Simulation summary

When hafnium zirconium silicide (HfZr2Si) [#86] (face: (0 0 1), rich: Si) is calculated with r2SCAN, the surface energy of the most stable (001) termination in the Si-rich limit is 1.93 J/m2.